First-principles data

| crystal | space group | method | remark | result | lab value |
|---|---|---|---|---|---|
| hexagonal TlGdSe2 | P63/mmc, no. 194 | r²SCAN | - | largest atomic moment 6.99 μB; magnetisation 0.00 T; lead of parallel spins over the best other order -3 meV per magnetic atom | - |
| triclinic MnGaO3 | P-1, no. 2 | r²SCAN | - | largest atomic moment 3.21 μB; magnetisation 0.00 T; lead of parallel spins over the best other order -39 meV per magnetic atom | - |
| monoclinic LiGdHg2Cd12S16 | Cm, no. 8 | r²SCAN+rVV10 | the magnetic order is undecided | largest atomic moment 6.95 μB; magnetisation 0.10 T; lead of parallel spins over the best other order -1 meV per magnetic atom | - |
| triclinic GdBi17As6Te17S | P1, no. 1 | r²SCAN+rVV10 | the magnetic order is undecided | largest atomic moment 7.03 μB; magnetisation 0.06 T; lead of parallel spins over the best other order -1 meV per magnetic atom | - |
| monoclinic Ta10Te5Se13 | Cm, no. 8 | r²SCAN+rVV10 | - | largest atomic moment 1.09 μB; magnetisation 0.00 T; size of the spin polarisation at Fermi level 0.00 %; lead of parallel spins over the best other order -4 meV per magnetic atom | - |
| Fe10Pt17Al3 | C2 | r²SCAN | - | largest atomic moment 3.31 μB; magnetisation 0.97 T; size of the spin polarisation at Fermi level 31 %; lead of parallel spins over the best other order 25.4 meV per magnetic atom | - |
| triclinic GdFeIn12Se21 | P1, no. 1 | r²SCAN+rVV10 | - | largest atomic moment 6.97 μB; magnetisation 0.00 T; lead of parallel spins over the best other order -8 meV per magnetic atom | - |
| monoclinic HfNbO4 | P21/c, no. 14 | r²SCAN | the magnetic order is undecided | largest atomic moment 0.46 μB; magnetisation 0.00 T; size of the spin polarisation at Fermi level 0.00 %; lead of parallel spins over the best other order -7 meV per magnetic atom | - |
| tetragonal Mg11Zn4VS16 | I4/mmm, no. 139 | r²SCAN | the magnetic order is undecided | largest atomic moment 2.38 μB; magnetisation 0.06 T; size of the spin polarisation at Fermi level 88 %; lead of parallel spins over the best other order 2 meV per magnetic atom | - |
| orthorhombic manganese uranate | Pbcn, no. 60 | r²SCAN | - | largest atomic moment 3.22 μB; magnetisation 0.78 T; lead of parallel spins over the best other order 5 meV per magnetic atom | - |
| rhombohedral Mn3PdGe4 | R3, no. 146 | r²SCAN | the magnetic order is undecided | largest atomic moment 3.25 μB; magnetisation 0.00 T; size of the spin polarisation at Fermi level 0.00 %; lead of parallel spins over the best other order -3.6 meV per magnetic atom | - |
| triclinic Ta48MnSi15 | P1, no. 1 | r²SCAN | the magnetic order is undecided | largest atomic moment 2.61 μB; magnetisation 0.02 T; size of the spin polarisation at Fermi level 3 %; lead of parallel spins over the best other order 0.0 meV per magnetic atom | - |
| rhombohedral LaBi7Fe6(BO3)14 | R-3, no. 148 | HSE06 | - | largest atomic moment 4.08 μB; magnetisation 0.00 T; lead of parallel spins over the best other order -5 meV per magnetic atom | - |
| CuNiVO4 | Imma | r²SCAN+U | the magnetic order is undecided | largest atomic moment 1.69 μB; magnetisation 0.00 T; lead of parallel spins over the best other order 0.0 meV per magnetic atom | - |
| orthorhombic Mn2Ir3Ge2 | Immm, no. 71 | r²SCAN | - | largest atomic moment 3.71 μB; magnetisation 0.00 T; size of the spin polarisation at Fermi level 0.00 %; lead of parallel spins over the best other order -196.6 meV per magnetic atom | - |
| orthorhombic Ni2Ir | Immm, no. 71 | r²SCAN | - | largest atomic moment 0.86 μB; magnetisation 0.79 T; size of the spin polarisation at Fermi level 24 %; lead of parallel spins over the best other order 55 meV per magnetic atom | - |
| orthorhombic TiCoGe2 | Pbam, no. 55 | r²SCAN | the magnetic order is undecided | largest atomic moment 0.34 μB; magnetisation 0.00 T; size of the spin polarisation at Fermi level 0.00 %; lead of parallel spins over the best other order -1 meV per magnetic atom | - |
| Gd3O(CO3)3(OH) | C2 | r²SCAN | the magnetic order is undecided | largest atomic moment 6.84 μB; magnetisation 0.00 T; lead of parallel spins over the best other order 0.0 meV per magnetic atom | - |
| MnAuSe2 | P63/mmc | r²SCAN | the magnetic order is undecided | largest atomic moment 3.96 μB; magnetisation 0.50 T; size of the spin polarisation at Fermi level 100 %; lead of parallel spins over the best other order 1 meV per magnetic atom | - |
| trigonal Sc6Nb12C17 | P-31m, no. 162 | r²SCAN | the magnetic order is undecided | largest atomic moment 0.03 μB; magnetisation 0.02 T; size of the spin polarisation at Fermi level 4 % | - |
| Cs2Mn2ZnAlAs4 | C222 | r²SCAN | the magnetic order is undecided | largest atomic moment 4.02 μB; magnetisation 0.39 T; size of the spin polarisation at Fermi level 100 %; lead of parallel spins over the best other order 1 meV per magnetic atom | - |
| orthorhombic FeIn2SnO6 | Ibca, no. 73 | r²SCAN+U | - | largest atomic moment 3.46 μB; magnetisation 0.00 T; lead of parallel spins over the best other order -3 meV per magnetic atom | - |
| orthorhombic silver(II) fluoride | Cmc21, no. 36 | r²SCAN | the magnetic order is undecided | largest atomic moment 0.56 μB; magnetisation 0.26 T; lead of parallel spins over the best other order 0.0 meV per magnetic atom | AgF2 (orthorhombic, Pbca): ordered moment 0.66 μB (for Ag, 4.2 K) |
| trigonal MnGeO3(SO4) | P-3, no. 147 | r²SCAN+rVV10 | - | largest atomic moment 2.50 μB; magnetisation 0.00 T; lead of parallel spins over the best other order -3 meV per magnetic atom | - |